First-principles data

r²SCAN+U predicts that trigonal Ni₃ZrO₅ (P3, no. 143) has a magnetization M of 0.0 Bohr magnetons per atom.
r2SCAN gives rhombohedral BaCe₂O₂N₂ (R3̄m, no. 166) a magnetization M of 0.0 Bohr magnetons per atom.
r2SCAN gives tetragonal HfZr₃Pd (I4mm, no. 107) a magnetization M of 0.0 Bohr magnetons per atom.
PBEsol predicts that MnV11N6H2 (P1) has a magnetization M of 0.0 Bohr magnetons per atom.
r²SCAN+rVV10 predicts that Y2Co2Se5 (P42/nmc) has a magnetization M of 0.0 Bohr magnetons per atom.
r2SCAN predicts that hexagonal Cu₃ScO₃ (P6₃/mcm, no. 193) has a magnetization M of 0.0 Bohr magnetons per atom.
r2SCAN predicts that orthorhombic PtTi₂O₆ (Pnc2, no. 30) has a magnetization M of 0.0 Bohr magnetons per atom.
r2SCAN gives tetragonal NbVMn₆ (P4/mmm, no. 123) a magnetization M of 0.3 Bohr magnetons per atom.